BaErAgS3 (C2/m) was studied in r²SCAN, where its electronic permittivity equals 6.01, its ionic permittivity equals 10.4, its refractive index equals 2.45, its birefringence equals 0.035, its reflectance below the gap equals 0.177 and its electronic polarisability equals 21.9 Å³ per formula unit.
Within r²SCAN+U and HSE06, Co4B6O13 (I-43m) is found to have an electronic permittivity of 3.18, an ionic permittivity of 3.80, a refractive index of 1.78, a birefringence of 0.000, a reflectance below the gap of 0.079 and an electronic polarisability of 21.1 Å³ per formula unit.
LuScO3 (P63/mmc) was studied in r²SCAN, where its electronic permittivity equals 4.01, its ionic permittivity equals 17.8, its refractive index equals 2.00, its birefringence equals 0.001, its reflectance below the gap equals 0.111 and its electronic polarisability equals 7.82 Å³ per formula unit.
57R-silicon carbide (R3m) was studied in r²SCAN, where its electronic permittivity equals 6.61, its ionic permittivity equals 3.32, its refractive index equals 2.57, its birefringence equals 0.037, its reflectance below the gap equals 0.193 and its electronic polarisability equals 3.21 Å³ per formula unit. In the lab, SiC (phase not stated) shows an electronic permittivity of 6.7 (approximate), a refractive index of 2.654 and a size of the birefringence of 0.043 (single crystal, at 589 nm).
K2Pt(CN)6 (potassium hexacyanoplatinate(IV)) (P-31m) was studied in r²SCAN, where its electronic permittivity equals 2.22, its ionic permittivity equals 1.10, its refractive index equals 1.49, its birefringence equals 0.016, its reflectance below the gap equals 0.039 and its electronic polarisability equals 22.0 Å³ per formula unit. In experiments on K2Pt(CN)6 (phase not stated), the refractive index is 1.491 (single crystal, least principal value).
Within HSE, AgGaSnSe4 (I-4) is found to have an electronic permittivity of 7.03, a refractive index of 2.65, a birefringence of 0.029, a reflectance below the gap of 0.204 and an electronic polarisability of 29.8 Å³ per formula unit.
Within r²SCAN, CuPt2S4 (P2/m) is found to have an electronic permittivity of 17.0, an ionic permittivity of 0.91, a refractive index of 4.12, a birefringence of 1.153, a reflectance below the gap of 0.372 and an electronic polarisability of 25.2 Å³ per formula unit.
CoZrSbO6 (P42nm) was studied in HSE, where its electronic permittivity equals 4.92, its refractive index equals 2.22, its birefringence equals 0.060, its reflectance below the gap equals 0.143 and its electronic polarisability equals 14.1 Å³ per formula unit.
Sr3HfTi2O9 (P-3m1) was studied in r²SCAN, where its electronic permittivity equals 5.01, its ionic permittivity equals 248, its refractive index equals 2.24, its birefringence equals 0.006, its reflectance below the gap equals 0.146 and its electronic polarisability equals 25.8 Å³ per formula unit.
Within HSE, RuOCl2 (Immm) is found to have an electronic permittivity of 12.7, a refractive index of 3.56, a birefringence of 3.278, a reflectance below the gap of 0.315 and an electronic polarisability of 13.8 Å³ per formula unit.
Within r²SCAN+U and HSE06, MnInCr2O6 (P1) is found to have an electronic permittivity of 5.07, an ionic permittivity of 7.10, a refractive index of 2.25, a birefringence of 0.142, a reflectance below the gap of 0.148 and an electronic polarisability of 14.5 Å³ per formula unit.
Within r²SCAN, Pb4TiO6 (Cc) is found to have an electronic permittivity of 5.09, an ionic permittivity of 17.5, a refractive index of 2.26, a birefringence of 0.107, a reflectance below the gap of 0.149 and an electronic polarisability of 28.8 Å³ per formula unit.